DFT results

A C atom (in CO; bonded to O, and to 3 Mo of the surface) of the adsorbed product of the step CCTBA → CO* + C11H10Co2O5* (CCTBA dissociates at its Co-C bond) on uncovered (110) face of molybdenum (coverage 0.89 per nm²) was studied in r2SCAN+rVV10 (remark: the product may have lower forms), where its carbon–oxygen bond length equals 1.26 angstrom, its minimum adsorbate–substrate bond length d(C–Mo) equals 1.95 angstrom, its longest adsorbate–surface C–Mo bond equals 2.33 angstrom and its height above the topmost non-hydrogen atom of the adsorbate-free surface equals 1.5 angstrom. C on O's site next to La on Zr's site in monoclinic ZrO2 (P21/c) (charge -1, at a 4-fold site of O, C1 symmetry) was studied in HSE06 at r2SCAN's lattice, where its C–O bond length at the defect equals 1.518 angstrom. A C atom (bonded to O, and to Al of the surface) of intact adsorbed CO on AlN(0001) with 3/4 ML of F (1 ML = one per top-layer Al atom) (coverage 1.00 per nm²) was studied in r2SCAN+rVV10 (remark: the slab has an unscreened polarization field; a bond of the surface opens), where its carbon–oxygen bond length equals 1.12 angstrom, its adsorbate–surface C–Al bond length equals 2.12 angstrom and its height above the topmost non-hydrogen atom of the adsorbate-free surface equals 0.3 angstrom. Within r2SCAN+rVV10, a C atom (bonded to O, and to O and Hf of the surface) of intact adsorbed CO on HfO2(001) (monoclinic, clean surface) (coverage 0.95 per nm²) (remark: the surface is metastable, as it has a lower form; a bond of the surface opens) is found to have a carbon–oxygen bond length of 1.27 angstrom, an adsorbate–surface C–O bond length of 1.32 angstrom, an adsorbate–surface C–Hf bond length of 2.23 angstrom and a height above the topmost non-hydrogen atom of the adsorbate-free surface of 0.1 angstrom. A C atom (bonded to O and Co, and to Co of the surface) of intact adsorbed Co2(CO)8 on adsorbate-free (111) surface of CoSi2 with Si/Co/Si as its top three atomic layers (coverage 0.91 per nm²) was studied in r2SCAN+rVV10 (remark: at best metastable, as a reacted form is lower), where its carbon–oxygen bond length equals 1.31 angstrom, its carbon–cobalt bond length equals 1.95 angstrom, its adsorbate–surface C–Co bond length equals 1.84 angstrom and its height above the topmost non-hydrogen atom of the adsorbate-free surface equals 1.2 angstrom. The C_O-V_O associate in HfZrO4 (Pc) (polar orthorhombic phase, Hf and Zr in alternate (001) planes, charge +2, at a 3-fold site of O, C1 symmetry) was studied in PBEsol at r2SCAN's lattice, where its C–O bond length at the defect equals 1.537 angstrom. A C atom (bonded to O and 2 C; one of 2 alike) of intact adsorbed acetylacetone (enol) on hydroxylated anatase TiO2(001), with 4.7 terminal OH per nm² (coverage 0.78 per nm²) was studied in r2SCAN+rVV10 (remark: the real surface's full reconstruction is left out), where its carbon–oxygen bond length equals 1.28 angstrom, its minimum C–C bond length equals 1.41 angstrom, its upper end of the C–C bond-length range equals 1.49 angstrom and its height above the topmost non-hydrogen atom of the adsorbate-free surface equals 1.4 angstrom. Within r2SCAN+rVV10, a C atom (bonded to O and Co, and to Ru of the surface; one of 2 alike) of intact adsorbed dicobalt hexacarbonyl tert-butylacetylene on pristine RuAl(110) (coverage 1.00 per nm²) (remark: partly dissociated, with a bond stretched by over 18%; at best metastable, as a reacted form is lower) is found to have a carbon–oxygen bond length of 1.20 angstrom, a carbon–cobalt bond length of 1.90 angstrom, an adsorbate–surface C–Ru bond length of 1.98 angstrom and a height above the topmost non-hydrogen atom of the adsorbate-free surface of 1.8 angstrom.